Computed values

- Ni2Ge3O8 (space group C2/m): PBEsol (remark: doubtful) electron effective mass 3.76 m_0
- orthorhombic BaHSeBr (space group #36): PBEsol (remark: doubtful) electron effective mass 0.73 m_0
- monoclinic Zn$_3$Cd$_3$S$_4$Se$_2$ (space group #5): r2SCAN+SOC electron effective mass 0.15 m_0
- WMo4Se10 (space group Cm), sheet, 1 layer: r2SCAN+SOC electron effective mass 0.44 m_0